DFT results

InCa2SbO6 (R3, rhombohedral)
functional: SevenNet-0+D3(BJ) (machine-learned potential)
enthalpy of formation: -2.32 eV/atom

InAl2B2BiSb4 (Imm2, orthorhombic)
functional: GGA-PBEsol
volume: 25.1 Å³/atom

Zn2NF (zinc nitride fluoride) (Fd-3m, cubic)
functional: r²SCAN
volume: 11.0 Å³/atom

VBr2I (Ama2), spins parallel
functional: vdW-DF2
calculated band-gap energy: 0.00 eV

ZnCu2GeTe4 (Ama2, orthorhombic)
functional: r²SCAN
density: 5.860 g/cm3
average nearest-neighbor distance ⟨dNN⟩: 2.569 Å
cell parameter a: 8.513 Å
cell parameter along the b axis: 8.562 Å
cell parameter along the c axis: 12.06 Å
measured: ZnCu2GeTe4 (stannite, I-42m): density = 6.067 g/cm³ (300 K, X-ray)

In2Ge2O7 (indium germanate) (P43212, tetragonal)
functional: HSE
calculated band-gap energy: 3.69 eV
measured: In2Ge2O7 (C2/m): band gap = 4.43 eV

Ni3Mn7 (C2/m, monoclinic)
functional: GGA-PBEsol
remark: not the ground state; doubtful
volume: 10.6 Å³/atom

Mo4Ta3 (R3m, rhombohedral)
functional: EAM (force field)
remark: without LO-TO splitting
highest Γ-point phonon frequency: 227 1/cm

ordered PtSe1.2Te0.8 (P-3m1, trigonal)
functional: r2SCAN+D3(BJ)
cell parameter a: 3.870 Å
cell parameter along the c axis: 25.64 Å
density: 9.783 g/cm3
average nearest-neighbor distance ⟨dNN⟩: 2.589 Å
shortest Se–neighbor distance in the first coordination shell: 2.546 Å
longest Se–neighbour distance in the first coordination sphere: 2.576 Å

Ag2Mn2AsS6 (C2/c, monoclinic)
functional: MACE-MPA-0 (machine-learned potential)
remark: doubtful: the cells may differ in a second way, such as a distortion that only some of them made, so their differences needn't come from the stated change
energy relative to the C2/m ordering with 67% unlike pairs: 7.071 meV atom⁻¹

Ag3CrTe4 (Ima2, orthorhombic)
functional: r²SCAN
volume: 28.1 Å³/atom

Bi4Cu2Mg2Ba3 (P-3m1, trigonal), +2% biaxial strain parallel to (0001), zero out-of-plane strain
functional: HSE
calculated band-gap energy: 0.40 eV